At the r2SCAN molecular dynamics level, one impact of a neutral 50 eV Ar atom on restructured variant of non-crystalline Si3N4 carrying both NH and F (incident 30° off normal, on a line 1.59 Å from H 1.0 Å below the top and 1.66 Å from N 1.8 Å below the top, slab at 0 K) (remark: the slab is thin for this impact; one trajectory, not a mean; a learned potential made the glass) shows a final kinetic energy of the remaining atoms after 539 fs of 3.15 eV, an increase in potential energy at the end of the 539 fs run of 15.49 eV and an energy lost to the surrounding solid (modeled as damping) by the end of the simulation at 539 fs of 31.74 eV.
According to r2SCAN molecular dynamics, one impact of a neutral 75 eV Ar atom on bare Si(100), with buckled dimers (p(2×2)) (incident along the normal, aimed at a point 0.1 Å from the middle of the widest gap between the top atoms, on a line that passes 2.00 Å from Si 1.4 Å below the top and 0.10 Å from Si 2.7 Å below the top, slab at 0 K) (remark: the slab is thin for this impact; one trajectory, not a mean) has a final kinetic energy of the remaining atoms after 686 fs of 2.66 eV, an increase in potential energy at the end of the 686 fs run of 10.48 eV and an energy lost to the surrounding solid (modeled as damping) by the end of the simulation at 686 fs of 12.51 eV.